First-principles data

According to r2SCAN, MoZrSi in Pnma has a zirconium 4d occupation number per atom of 3.1, an occupied Zr 4d band center relative to the Fermi level of -2.40 eV, a molybdenum 4d occupation number per atom of 5.3, an occupied Mo 4d band center relative to the Fermi level of -2.62 eV, a silicon 3p occupation number per atom of 2.9 and an occupied Si 3p band center relative to the Fermi level of -3.48 eV.
According to r2SCAN, RhK₂Te₃O₁₂ in R-3m has a tellurium 5p occupation number per atom of 1.2, an occupied Te 5p band centre relative to the VBM of -6.90 eV, an oxygen 2p occupation number per atom of 4.9 and an occupied O 2p band centre relative to the VBM of -3.66 eV.